Simulation summary

N₂H₄* + O* → NH₂NH* + OH* on the Mo/N-terminated β-Mo₂N(001) surface by harmonic transition-state theory on optB88-vdW//rev-vdW-DF2 (remark: the same calculation in rev-vdW-DF2 missed its lab check on barriers) → 300 °C reverse rate constant per site at unit coverages, log10(k/s⁻¹) 10.4
elementary step I2* → 2 I* on RhAl(110) with mixed Al/Rh termination by harmonic transition-state theory on RPBE//rev-vdW-DF2 (remark: no saddle, as the path falls straight to the products; a reactant or product has no intact minimum) → 300 °C reverse rate constant per site at unit coverages, log10(k/s⁻¹) 3.0
surface reaction cyclo[CH(SiH₃)CHCHCHCH]* → (C5H5)* + SiH₃* over the Si-terminated (111) plane of CoSi₂ by harmonic transition-state theory on RPBE//rev-vdW-DF2 → 300 °C reverse rate constant per site at unit coverages, log10(k/s⁻¹) -0.8, log10 of the reactive sticking coefficient at 300 °C -17.3
loss of one H atom from adsorbed WO(OH)Cl₂ to the surface, forming WO₂Cl₂* and H*, on Si-terminated WSi₂(112) in the tetragonal phase by harmonic transition-state theory on optB88-vdW//rev-vdW-DF2 (remark: the same calculation in rev-vdW-DF2 missed its lab check on barriers) → 300 °C reverse rate constant per site at unit coverages, log10(k/s⁻¹) -2.0
surface reaction MoOI₃_ads → MoI₃_ads + O_ads on single-crystal Mo(110) by harmonic transition-state theory on rev-vdW-DF2 (remark: this method missed its lab check on barriers; a bond is so stretched that an adsorbate may be little more than its pieces; further bonds break past the saddle) → 300 °C reverse rate constant per site at unit coverages, log10(k/s⁻¹) 8.3
loss of one H atom from adsorbed SiHCH₃ to the surface, forming SiCH₃* and H*, on Si-terminated MoSi₂(112) in the tetragonal phase by harmonic transition-state theory on optB88-vdW//rev-vdW-DF2 (remark: the same calculation in rev-vdW-DF2 missed its lab check on barriers; the surface itself rearranges) → 300 °C reverse rate constant per site at unit coverages, log10(k/s⁻¹) 5.9
the reaction Co(CH3N(CH3)CH2CHN(CH3)CH3)Cl2* → CoCl2* + CH3N(CH3)CH2CHN(CH3)CH3* on Co(0001) by harmonic transition-state theory on optB88-vdW//rev-vdW-DF2 (remark: the same calculation in rev-vdW-DF2 missed its lab check on barriers; a reactant or product has no intact minimum) → 300 °C reverse rate constant per site at unit coverages, log10(k/s⁻¹) 5.8
reaction Pt(cyclo[CH2CH2CHCHCH2CHCHCH])(CH3)2* → Pt(CH3)2* + cyclo[CH2CH2CHCHCH2CHCHCH]* on Si-terminated PtSi(011) (axes b < a < c) by harmonic transition-state theory on RPBE//rev-vdW-DF2 (remark: a pose with a barely broken bond is lower; the surface itself rearranges; the saddle is mainly another motion than the bond's breaking) → 300 °C reverse rate constant per site at unit coverages, log10(k/s⁻¹) -3.7
NH₂(a) + O(a) → NH(a) + OH(a) on Mo₃Si(110) (Si-terminated) by harmonic transition-state theory on r2SCAN+rVV10//rev-vdW-DF2 (remark: the same calculation in rev-vdW-DF2 missed its lab check on barriers) → 300 °C reverse rate constant per site at unit coverages, log10(k/s⁻¹) 10.2
Al(CH₃)₂BrCl* + TiBr₃* ⟶ Ti(CH₃)Br₃* + Al(CH₃)BrCl* step at the Al-terminated γ-TiAl (110) slab by harmonic transition-state theory on RPBE//rev-vdW-DF2 (remark: only an estimate, as no saddle converged; further bonds break past the saddle) → 300 °C reverse rate constant per site at unit coverages, log10(k/s⁻¹) 1.1
the reaction TaHCl4* + H* → TaCl4* + H2* on Al-terminated Al3Ta(110) by harmonic transition-state theory on optB88-vdW//rev-vdW-DF2 (remark: the same calculation in rev-vdW-DF2 missed its lab check on barriers; the program warned about an electronic state) → 300 °C reverse rate constant per site at unit coverages, log10(k/s⁻¹) -0.7
W(C₂H₄)Br₄* → WBr₄* + C₂H₄* on W(110) by harmonic transition-state theory on optB88-vdW//rev-vdW-DF2 (remark: the same calculation in rev-vdW-DF2 missed its lab check on barriers; only an estimate, as no saddle converged; a reactant or product has no intact minimum) → 300 °C reverse rate constant per site at unit coverages, log10(k/s⁻¹) 3.2
reaction Ru(EtCp)2* → Ru(cyclo[C(CHCH3)CHCHCHCH])(EtCp)* + H* on Ru(0001) by harmonic transition-state theory on RPBE//rev-vdW-DF2 → 300 °C reverse rate constant per site at unit coverages, log10(k/s⁻¹) -0.6, log10 of the reactive sticking coefficient at 300 °C -14.8
reaction Al(C2H5)(Cp)* → Al(C2H5)* + (Cp)* on Al-terminated θ-CuAl2(001) by harmonic transition-state theory on r2SCAN+rVV10//rev-vdW-DF2 (remark: the same calculation in rev-vdW-DF2 missed its lab check on barriers; the saddle has no imaginary mode on a rigid slab) → 300 °C reverse rate constant per site at unit coverages, log10(k/s⁻¹) 8.8
SiFN(CH₃)₂* → N(CH₃)₂* + SiF* on Ni/Si-terminated NiSi(111) by harmonic transition-state theory on RPBE//rev-vdW-DF2 → 300 °C reverse rate constant per site at unit coverages, log10(k/s⁻¹) 2.8
*AlF₂I → *AlF₂ + *I on the Al/Ir-terminated IrAl(110) facet by harmonic transition-state theory on r2SCAN+rVV10//rev-vdW-DF2 (remark: the same calculation in rev-vdW-DF2 missed its lab check on barriers; DFT didn't follow the whole path) → 300 °C reverse rate constant per site at unit coverages, log10(k/s⁻¹) 8.3, log10 of the reactive sticking coefficient at 300 °C 0.0